Simulation summary

compound	system	method	remark	molecular ΔE_ads (negative for binding) [eV]
a-Si3N4 slab terminated by NH2 (4.3 nm⁻²) and NH (4.3 nm⁻²)	HfCl4 adsorbed on a full inhibitor layer of butanoic acid (bound by nPrCOOH + NH2* → C4H7O2* + NH3; 4.3 per nm²), simulation cell cross-section 1.16 nm²	r²SCAN+rVV10	not checked against measurements; one patch of a glass that a learned potential made; the slab has a lower form	-1.20